CCSD(T) with measured sublimation enthalpies run on reaction Ru(dmbd)(CO)3(g) + 3 CH3OH(g) → Ru(s) + dmbd(g) + 6 HCHO(g), dmbd: 2,3-dimethylbutadiene finished: reaction enthalpy at 298 K = 4.80 eV
r2SCAN + T-matrix and Boltzmann transport run on monoclinic HfO2 (P21/c), N on O's site, threefold O site, charge +4, 1 unpaired electron, N relaxed off the site, like an interstitial beside a vacancy, no free-carrier scattering, averaged over directions (remark: this method missed its lab check on dopants that give free carriers; the defect's scattering is probably a little low; leaves out scattering by the defect's spin or reorientation; the host's anharmonic force constants fit less well than usual) finished: threshold defect concentration (lowering the lattice thermal conductivity at 300 K by 10%) = 2.6e+19 cm⁻³, threshold defect concentration (lowering the lattice thermal conductivity at 300 K by 50%) = 3.8e+20 cm⁻³
r²SCAN run on θ-TaN (P-6m2), C migration by the vacancy mechanism, path: the lowest for long-range travel within one plane, on N's site, paired with a vacancy of N (remark: a rival form or path lies close; not checked against measurements) finished: migration volume (positive if pressure raises the barrier) = 2.4 Å³, slope of the migration barrier with tensile biaxial strain in the (001) plane = -226 meV/%, slope of the migration barrier with tensile strain under uniaxial stress along [100] (minimum over orientations) = -145 meV/%, slope of the migration barrier with tensile strain under uniaxial stress along [100] (maximum over orientations) = -12 meV/%
transition-state theory on CCSD(T)//PBE0-D3(BJ) run on gas-phase reaction AlMeCl2 + HF → AlFCl2 + CH4 (remark: not checked against measurements; the reactants first form a complex; the barrier from the reactants' complex may be much higher) finished: log10 of the rate per molecule in s⁻¹ under 100 Pa of the co-reactant (200 °C) = 3.4, log10 of the rate per molecule in s⁻¹ under 100 Pa of the co-reactant (300 °C) = 3.2, log10 of the rate per molecule in s⁻¹ under 100 Pa of the co-reactant (400 °C) = 3.1
transition-state theory on rev-vdW-DF2//r2SCAN+rVV10 run on fluorinated (111) facet of bixbyite In₂O₃ carrying 3.4 F per square nanometre, ligand transfer F* + HI → I* + HF, which hands I to a top In atom (originally bonded to 3 O and 3 F), A = 1.78 nm² per surface cell (remark: r2SCAN+rVV10 missed its lab check on barriers; the reagent may bind far more strongly at the surface's O) finished: log10 of the rate constant of crossing the barrier in s⁻¹ (from the adsorbed state, 150 °C) = 5.8, log10 of the rate constant of crossing the barrier in s⁻¹ (from the adsorbed state, 250 °C) = 7.0, log10 of the rate constant of crossing the barrier in s⁻¹ (from the adsorbed state, 350 °C) = 7.8
HSE06 on r2SCAN geometries run on amorphous Ga-Zn oxide (Ga:Zn = 2:1), H atom (neighbours Ga at 1.86 Å (which has 4 O); nearest O at 2.43 and 2.44 Å; H at 0.922 Å) at an O vacancy holding two H (charge +1; as H2; the missing O was bonded to 2 Ga and 2 Zn; nearest metals Ga at 2.2 Å, Ga at 2.3 Å, Zn at 2.3 Å, Zn at 2.4 Å and Zn at 3.4 Å) (remark: a learned potential made the glass; this form is never the stable one in HSE06) finished: net s spin on the atom (in its PAW sphere) = 0.063 electrons
LAK on r2SCAN geometries run on amorphous Ga-Zn-O with Ga:Zn = 1:1, Zn atom (bonded to 4 O at 1.91 to 2.01 Å), melt-quench model no. 3, without defects (remark: such values missed their lab check; a learned potential made the glass) finished: quadrupole coupling C_Q of ⁶⁷Zn = -12.9 MHz
GGA-PBEsol run on tetragonal (P42/nmc) Hf0.5Zr0.5O2 with Sn on 6.25% of the cation sites, clamped to the polar phase's (111) plane at -2% biaxial strain, in its own lowest orientation, one quasi-random Hf15Zr15Sn2O64 cell (remark: not checked against measurements; the tetragonal cell is distorted, and is tetragonal only on average) finished: shortest edge of the pseudocubic cell = 5.105 Å, middle edge of the pseudocubic cell = 5.109 Å, longest edge of the pseudocubic cell = 5.274 Å